Pt2Nb (0 1 0) surface [Immm], slab thickness = 5.9 Å
functional: PBEsol
work function: 4.59 eV

PtHfSi (0 1 0) surface [Pnma], slab thickness = 3.9 Å
functional: PBE
remark: doubtful
work function: 4.53 eV